| Compound | Symmetry | Functional | Remark | Result |
|---|---|---|---|---|
| VAu2 | Immm | r2SCAN | - | vibrational free energy (50 K) 23 meV/atom; vibrational free energy (100 K) 18 meV/atom; vibrational free energy (200 K) -7 meV/atom; vibrational free energy (298 K) -43 meV/atom; vibrational free energy (600 K) -198 meV/atom; vibrational free energy (1000 K) -463 meV/atom |
| BiTeO4 | C2 | r2SCAN | - | switching barrier upper bound 125 meV/atom; polar well depth upper bound 125 meV/atom; ideal switching field upper bound 77.8 MV/cm; non-polar reference's energy above the crystal 125 meV/atom |
| MnScInF6 | P312 | r2SCAN+U and HSE06 | - | highest polar longitudinal frequency 540 cm-1 |
| Na2AgP2O7 | C2/c | r2SCAN | without LO-TO splitting | top optical phonon 1184 cm-1 |
| La3NSe3 | Pnma | r2SCAN and r2SCAN+rVV10 | - | static permittivity 19.4 |
| MgIn2VF6 | Fm-3m | r2SCAN+U | - | vibrational free energy (50 K) 38 meV/atom; vibrational free energy (100 K) 33 meV/atom; vibrational free energy (200 K) 14 meV/atom; vibrational free energy (298 K) -15 meV/atom; vibrational free energy (600 K) -145 meV/atom; vibrational free energy (1000 K) -376 meV/atom |
| K4BeP2 | R-3m | r2SCAN+rVV10 | - | mean on site force constant (K) 28 N/m; mean on site force constant (Be) 158 N/m; mean on site force constant (P) 104 N/m |
| Ba2Si (dibarium silicide) | Pnma | r2SCAN | - | rms displacement at 298 K (Ba, a) 0.146 Å; rms displacement at 298 K (Ba, b) 0.149 Å; rms displacement at 298 K (Ba, c) 0.140 Å; rms displacement at 298 K (Si, a) 0.140 Å; rms displacement at 298 K (Si, b) 0.138 Å; rms displacement at 298 K (Si, c) 0.136 Å |